[r2SCAN+rVV10] AlN(101̄0) fully covered with Al-NH₂ and N-H groups (one NH₂ per top Al, one H per top N), surface N atom (bonded to 3 Al, and to Al of the adsorbate; 1.7 Å below the adsorbate-free surface's top heavy atom) beside the adsorbed product of the step N-H* + AlEt3 → N-AlEt2* + C2H6, surface concentration Γ = 1.08 nm⁻² (remark: the product may have lower forms): minimum N–Al bond length = 1.88 Å, longest N–Al bond = 1.90 Å, length of the N-Al bond to the adsorbed species = 1.96 Å